Relaxed structures from a DFT study of SiH2CH3 adsorbed on Si-terminated PtSi(011) (axes b < a < c) precovered with 3.8 CH3 per nm²

They can include metastable forms and reference structures, such as a clean host or a free molecule. Learned potentials proposed many of the starting structures, and made any amorphous part.

A slab (C7H23Pt48Si49), relaxed in rev-vdW-DF2 with the first 48 atoms held:
127
Lattice="13.2958 0 0 -5.9615 11.8844 0 0 0 25" pbc="T T F"
Si 6.135 1.099 6
Si 12.101 1.52 6
Si 1.321 4.07 6
Si 7.286 4.491 6
Si -3.494 7.041 6
Si 2.472 7.462 6
Si 4.988 10.012 6
Si -2.342 10.433 6
Pt 3.877 0.831 6.859
Pt 8.06 2.352 6.859
Pt -0.938 3.802 6.859
Pt 3.245 5.323 6.859
Pt 7.544 6.773 6.859
Pt -1.569 8.294 6.859
Pt 2.729 9.744 6.859
Pt 6.912 11.265 6.859
Pt 10.164 0.376 7.21
Pt 1.167 1.826 7.21
Pt 5.35 3.347 7.21
Pt 9.648 4.797 7.21
Pt 0.535 6.318 7.21
Pt 4.834 7.768 7.21
Pt -4.279 9.289 7.21
Pt 0.019 10.739 7.21
Si 7.906 0.108 8.069
Si 10.422 2.658 8.069
Si 3.091 3.079 8.069
Si 5.607 5.629 8.069
Si -1.723 6.051 8.069
Si 0.793 8.601 8.069
Si 6.758 9.022 8.069
Si -4.021 11.572 8.069
Si 4.608 0.151 9.099
Si 7.124 2.701 9.099
Si -0.206 3.122 9.099
Si 2.31 5.672 9.099
Si 8.275 6.093 9.099
Si -2.505 8.643 9.099
Si 3.461 9.065 9.099
Si 5.977 11.615 9.099
Pt 0.567 0.984 9.958
Pt 4.866 2.433 9.958
Pt 9.049 3.955 9.958
Pt 0.051 5.405 9.958
Pt 4.234 6.926 9.958
Pt 8.533 8.376 9.958
Pt -0.58 9.897 9.958
Pt 3.719 11.347 9.958
Pt 6.945 0.469 10.257
Pt 11.181 1.959 10.268
Pt 2.121 3.447 10.263
Pt 6.367 4.931 10.265
Pt -2.689 6.418 10.277
Pt 1.55 7.898 10.261
Pt 5.79 9.388 10.264
Pt -3.264 10.871 10.268
Si 2.843 1.302 11.075
Si 8.947 1.624 11.094
Si -1.969 4.271 11.083
Si 4.12 4.616 11.077
Si 6.517 7.244 11.079
Si -0.692 7.588 11.098
Si 1.703 10.206 11.113
Si 7.789 10.556 11.075
Si -0.457 1.196 12.297
Si 5.479 1.639 12.291
Si 8.034 4.171 12.297
Si 0.681 4.598 12.291
Si 3.213 7.147 12.297
Si 9.173 7.563 12.304
Si -1.608 10.101 12.292
Si 4.353 10.547 12.284
Pt 5.198 8.334 13.042
Pt 0.361 11.328 13.009
Pt 10.504 0.963 13.097
Pt 7.801 1.875 13.15
Pt 1.523 2.398 13.054
Pt 5.679 3.939 13.058
Pt 10.014 5.365 13.081
Pt 0.877 6.904 13.054
Pt -3.953 9.87 13.065
Pt 6.662 10.787 13.146
Pt 3.532 0.402 13.158
Pt -1.264 3.376 13.164
Pt 2.997 4.849 13.154
Pt 7.217 6.344 13.16
Pt -1.814 7.821 13.192
Pt 2.423 9.324 13.21
Si 1.262 0.158 14.128
Si 3.783 2.704 14.127
Si 9.757 3.12 14.13
Si -1.014 5.677 14.141
Si 4.941 6.097 14.127
Si 7.452 8.645 14.129
Si 0.148 9.073 14.123
Si 2.631 11.608 14.14
C 0.852 0.384 15.963
H 5.131 1.898 16.047
C 4.186 2.455 15.956
C 9.315 3.255 15.96
H 0.256 4.688 16.026
C -0.581 5.399 15.956
C 4.569 6.3 15.974
C 7.791 8.377 15.967
H 13.059 0.323 16.112
H 8.376 3.817 16.074
H 8.714 7.791 16.091
H -2.083 11.194 16.108
H 3.592 5.863 16.225
H 4.547 7.367 16.236
H 1.192 1.372 16.305
H 9.182 2.247 16.382
H -0.278 6.349 16.42
H 6.96 7.828 16.434
H -2.691 9.559 16.441
Si -0.203 9.604 16.387
H 3.392 1.889 16.465
H 4.303 3.429 16.453
H 10.108 3.775 16.516
H -1.44 4.991 16.507
H 7.907 9.343 16.479
H 5.348 5.798 16.57
H -4.619 11.492 16.568
C -1.92 10.293 16.719
H 0.848 10.61 16.746
H 0.027 8.388 17.235
H -2.039 10.553 17.782

A slab (C7H23Pt48Si49), relaxed in rev-vdW-DF2 with the first 48 atoms held:
127
Lattice="13.2958 0 0 -5.9615 11.8844 0 0 0 25" pbc="T T F"
Si 6.135 1.099 6
Si 12.101 1.52 6
Si 1.321 4.07 6
Si 7.286 4.491 6
Si -3.494 7.041 6
Si 2.472 7.462 6
Si 4.988 10.012 6
Si -2.342 10.433 6
Pt 3.877 0.831 6.859
Pt 8.06 2.352 6.859
Pt -0.938 3.802 6.859
Pt 3.245 5.323 6.859
Pt 7.544 6.773 6.859
Pt -1.569 8.294 6.859
Pt 2.729 9.744 6.859
Pt 6.912 11.265 6.859
Pt 10.164 0.376 7.21
Pt 1.167 1.826 7.21
Pt 5.35 3.347 7.21
Pt 9.648 4.797 7.21
Pt 0.535 6.318 7.21
Pt 4.834 7.768 7.21
Pt -4.279 9.289 7.21
Pt 0.019 10.739 7.21
Si 7.906 0.108 8.069
Si 10.422 2.658 8.069
Si 3.091 3.079 8.069
Si 5.607 5.629 8.069
Si -1.723 6.051 8.069
Si 0.793 8.601 8.069
Si 6.758 9.022 8.069
Si -4.021 11.572 8.069
Si 4.608 0.151 9.099
Si 7.124 2.701 9.099
Si -0.206 3.122 9.099
Si 2.31 5.672 9.099
Si 8.275 6.093 9.099
Si -2.505 8.643 9.099
Si 3.461 9.065 9.099
Si 5.977 11.615 9.099
Pt 0.567 0.984 9.958
Pt 4.866 2.433 9.958
Pt 9.049 3.955 9.958
Pt 0.051 5.405 9.958
Pt 4.234 6.926 9.958
Pt 8.533 8.376 9.958
Pt -0.58 9.897 9.958
Pt 3.719 11.347 9.958
Pt 6.937 0.473 10.265
Pt 11.181 1.956 10.271
Pt 2.122 3.448 10.266
Pt 6.363 4.929 10.264
Pt -2.684 6.41 10.255
Pt 1.552 7.9 10.267
Pt 5.79 9.39 10.266
Pt -3.264 10.872 10.262
Si 2.845 1.303 11.075
Si 8.938 1.642 11.085
Si -1.962 4.266 11.118
Si 4.12 4.616 11.076
Si 6.511 7.244 11.074
Si -0.681 7.564 11.092
Si 1.702 10.212 11.085
Si 7.785 10.561 11.084
Si -0.455 1.209 12.309
Si 5.505 1.625 12.291
Si 8.021 4.16 12.286
Si 0.682 4.605 12.29
Si 3.215 7.138 12.3
Si 9.151 7.574 12.291
Si -1.599 10.105 12.288
Si 4.352 10.546 12.3
Pt 1.535 2.393 13.047
Pt 9.992 5.372 13.017
Pt 3.555 0.401 13.148
Pt 10.505 0.969 13.077
Pt 5.679 3.932 13.054
Pt 0.877 6.905 13.1
Pt -1.825 7.808 13.148
Pt 5.197 8.341 13.06
Pt -3.945 9.877 13.053
Pt 0.377 11.305 13.055
Pt 7.815 1.877 13.164
Pt -1.248 3.384 13.223
Pt 2.995 4.85 13.151
Pt 7.204 6.342 13.152
Pt 2.409 9.312 13.167
Pt 6.669 10.798 13.171
Si 1.29 0.152 14.128
Si 3.795 2.706 14.124
Si 9.763 3.13 14.129
Si 4.936 6.093 14.13
Si 7.457 8.646 14.126
Si 0.127 9.068 14.124
Si 2.634 11.615 14.131
Si -1.028 5.667 14.156
C -0.334 9.241 15.945
C 1.029 0.378 15.985
C 4.17 2.461 15.962
C 9.389 3.391 15.96
C 4.543 6.306 15.967
C 7.834 8.382 15.96
H -1.343 9.674 16.026
H 4.68 1.499 16.12
H 8.425 3.911 16.068
H 3.914 7.199 16.104
H 8.472 7.494 16.085
H 5.559 10.717 16.119
H 0.42 1.275 16.17
H 4.83 3.264 16.321
H 10.182 4.005 16.413
H 3.998 5.435 16.358
H -0.331 8.25 16.425
H 8.367 9.251 16.371
Si 3.143 11.158 16.391
H -5.44 11.398 16.433
H 2.008 0.506 16.47
H 11.249 0.536 16.535
H 9.328 2.428 16.488
H 3.238 2.475 16.546
H 5.473 6.432 16.542
H 6.901 8.234 16.525
H 0.376 9.896 16.469
H 2.739 9.756 16.728
C 4.97 11.393 16.759
H 8.277 0.189 17.248
H 5.19 11.172 17.815

A slab (C7H23Pt48Si49), relaxed in rev-vdW-DF2 with the first 48 atoms held:
127
Lattice="13.2958 0 0 -5.9615 11.8844 0 0 0 25" pbc="T T F"
Si 6.135 1.099 6
Si 12.101 1.52 6
Si 1.321 4.07 6
Si 7.286 4.491 6
Si -3.494 7.041 6
Si 2.472 7.462 6
Si 4.988 10.012 6
Si -2.342 10.433 6
Pt 3.877 0.831 6.859
Pt 8.06 2.352 6.859
Pt -0.938 3.802 6.859
Pt 3.245 5.323 6.859
Pt 7.544 6.773 6.859
Pt -1.569 8.294 6.859
Pt 2.729 9.744 6.859
Pt 6.912 11.265 6.859
Pt 10.164 0.376 7.21
Pt 1.167 1.826 7.21
Pt 5.35 3.347 7.21
Pt 9.648 4.797 7.21
Pt 0.535 6.318 7.21
Pt 4.834 7.768 7.21
Pt -4.279 9.289 7.21
Pt 0.019 10.739 7.21
Si 7.906 0.108 8.069
Si 10.422 2.658 8.069
Si 3.091 3.079 8.069
Si 5.607 5.629 8.069
Si -1.723 6.051 8.069
Si 0.793 8.601 8.069
Si 6.758 9.022 8.069
Si -4.021 11.572 8.069
Si 4.608 0.151 9.099
Si 7.124 2.701 9.099
Si -0.206 3.122 9.099
Si 2.31 5.672 9.099
Si 8.275 6.093 9.099
Si -2.505 8.643 9.099
Si 3.461 9.065 9.099
Si 5.977 11.615 9.099
Pt 0.567 0.984 9.958
Pt 4.866 2.433 9.958
Pt 9.049 3.955 9.958
Pt 0.051 5.405 9.958
Pt 4.234 6.926 9.958
Pt 8.533 8.376 9.958
Pt -0.58 9.897 9.958
Pt 3.719 11.347 9.958
Pt 6.94 0.472 10.263
Pt 11.182 1.957 10.268
Pt 2.126 3.445 10.268
Pt 6.368 4.929 10.271
Pt -2.688 6.412 10.266
Pt 1.556 7.898 10.264
Pt 5.79 9.386 10.263
Pt -3.267 10.874 10.255
Si 2.827 1.298 11.093
Si 8.94 1.641 11.083
Si -1.963 4.267 11.077
Si 4.125 4.614 11.083
Si 6.517 7.242 11.083
Si -0.685 7.581 11.075
Si 1.706 10.209 11.086
Si 7.789 10.557 11.109
Si -0.428 1.191 12.288
Si 5.514 1.621 12.291
Si 8.036 4.158 12.3
Si 0.697 4.588 12.3
Si 3.232 7.132 12.297
Si 9.178 7.545 12.288
Si -1.569 10.092 12.289
Si 4.375 10.537 12.303
Pt 10.517 0.961 13.049
Pt -3.913 9.853 13.014
Pt 3.562 0.385 13.149
Pt 1.541 2.397 13.1
Pt 5.69 3.928 13.068
Pt 10.022 5.349 13.059
Pt 0.882 6.897 13.06
Pt 5.213 8.337 13.06
Pt 0.395 11.301 13.057
Pt 7.823 1.869 13.164
Pt -1.249 3.367 13.152
Pt 3.006 4.846 13.165
Pt 7.226 6.34 13.165
Pt -1.802 7.799 13.153
Pt 2.419 9.306 13.163
Pt 6.681 10.797 13.207
Si 1.29 0.134 14.148
Si 3.805 2.695 14.127
Si 9.773 3.111 14.132
Si -1.012 5.663 14.131
Si 4.955 6.089 14.136
Si 7.477 8.646 14.121
Si 0.144 9.056 14.129
Si 2.665 11.608 14.128
C -0.289 9.295 15.95
C 4.149 2.383 15.956
C 9.38 3.326 15.967
C -0.675 5.428 15.98
C 4.566 6.316 15.974
C 7.843 8.465 15.964
H -1.256 9.815 16.022
H 5.02 1.718 16.059
H 8.539 4.027 16.076
H 4.099 7.3 16.134
H 8.618 7.701 16.122
H 5.708 10.932 16.143
H -0.442 4.375 16.2
H 3.873 5.54 16.33
H 0.184 6.042 16.286
H 3.275 1.903 16.422
H 9.095 2.368 16.425
H 8.201 9.427 16.362
Si 3.248 11.179 16.38
H 11.251 0.729 16.515
H 4.367 3.327 16.476
H 10.253 3.732 16.498
H 6.932 8.171 16.506
H -0.369 8.327 16.465
H 0.477 9.904 16.451
H -1.559 5.729 16.562
H 5.495 6.26 16.562
H 2.958 9.744 16.706
C 5.049 11.567 16.755
H 8.308 0.125 17.25
H 5.266 11.385 17.819

A slab (C7H23Pt48Si49), relaxed in rev-vdW-DF2 with the first 48 atoms held:
127
Lattice="13.2958 0 0 -5.9615 11.8844 0 0 0 25" pbc="T T F"
Si 6.135 1.099 6
Si 12.101 1.52 6
Si 1.321 4.07 6
Si 7.286 4.491 6
Si -3.494 7.041 6
Si 2.472 7.462 6
Si 4.988 10.012 6
Si -2.342 10.433 6
Pt 3.877 0.831 6.859
Pt 8.06 2.352 6.859
Pt -0.938 3.802 6.859
Pt 3.245 5.323 6.859
Pt 7.544 6.773 6.859
Pt -1.569 8.294 6.859
Pt 2.729 9.744 6.859
Pt 6.912 11.265 6.859
Pt 10.164 0.376 7.21
Pt 1.167 1.826 7.21
Pt 5.35 3.347 7.21
Pt 9.648 4.797 7.21
Pt 0.535 6.318 7.21
Pt 4.834 7.768 7.21
Pt -4.279 9.289 7.21
Pt 0.019 10.739 7.21
Si 7.906 0.108 8.069
Si 10.422 2.658 8.069
Si 3.091 3.079 8.069
Si 5.607 5.629 8.069
Si -1.723 6.051 8.069
Si 0.793 8.601 8.069
Si 6.758 9.022 8.069
Si -4.021 11.572 8.069
Si 4.608 0.151 9.099
Si 7.124 2.701 9.099
Si -0.206 3.122 9.099
Si 2.31 5.672 9.099
Si 8.275 6.093 9.099
Si -2.505 8.643 9.099
Si 3.461 9.065 9.099
Si 5.977 11.615 9.099
Pt 0.567 0.984 9.958
Pt 4.866 2.433 9.958
Pt 9.049 3.955 9.958
Pt 0.051 5.405 9.958
Pt 4.234 6.926 9.958
Pt 8.533 8.376 9.958
Pt -0.58 9.897 9.958
Pt 3.719 11.347 9.958
Pt 6.937 0.472 10.265
Pt 11.172 1.962 10.257
Pt 2.126 3.444 10.266
Pt 6.369 4.928 10.268
Pt -2.689 6.415 10.267
Pt 1.554 7.901 10.274
Pt 5.792 9.384 10.261
Pt -3.257 10.87 10.267
Si 2.853 1.297 11.081
Si 8.931 1.642 11.119
Si -1.984 4.268 11.092
Si 4.126 4.615 11.081
Si 6.518 7.239 11.075
Si -0.689 7.583 11.081
Si 1.701 10.213 11.092
Si 7.796 10.553 11.072
Si -0.415 1.179 12.291
Si 5.527 1.62 12.301
Si 8.046 4.159 12.286
Si 0.701 4.592 12.296
Si 3.22 7.13 12.303
Si 9.177 7.557 12.298
Si -1.583 10.104 12.295
Si 4.36 10.52 12.284
Pt 10.542 0.945 13.008
Pt 5.208 8.323 13.046
Pt 1.55 2.386 13.064
Pt 5.694 3.926 13.051
Pt 10.019 5.366 13.093
Pt 7.229 6.335 13.149
Pt 0.874 6.898 13.075
Pt -3.931 9.864 13.061
Pt 6.681 10.77 13.149
Pt 0.392 11.307 13.066
Pt 3.566 0.398 13.159
Pt 7.831 1.884 13.23
Pt -1.247 3.359 13.151
Pt 3.009 4.84 13.163
Pt -1.807 7.816 13.161
Pt 2.41 9.306 13.175
Si 1.295 0.13 14.128
Si 3.813 2.695 14.131
Si 9.772 3.108 14.129
Si -1.016 5.667 14.127
Si 4.96 6.087 14.13
Si 7.47 8.632 14.128
Si 0.141 9.064 14.14
Si 2.671 11.614 14.125
C 0.915 0.334 15.974
C 4.185 2.441 15.964
C -0.717 5.362 15.965
C 4.596 6.299 15.977
C 7.81 8.386 15.969
C -0.27 9.292 15.969
H 5.014 1.725 16.074
H 0.248 4.852 16.109
H 8.559 7.591 16.103
H -1.356 9.42 16.098
H 0.608 1.371 16.177
H 4.348 7.35 16.189
H 3.746 5.674 16.285
H 4.449 10.141 16.269
Si 3.447 11.254 16.322
H 7.438 11.546 16.286
H 4.48 3.392 16.431
H -1.521 4.73 16.37
H 8.199 9.313 16.413
H 0.243 10.182 16.36
H 11.07 1.217 16.513
H 3.3 2.045 16.485
H -0.701 6.315 16.514
H 6.886 8.098 16.492
H 0.06 8.414 16.545
H 1.815 0.106 16.567
H 5.482 6.012 16.565
C 10.191 0.899 17.092
H 9.479 1.737 17.118
H 2.309 10.792 17.184
H 10.508 0.679 18.123
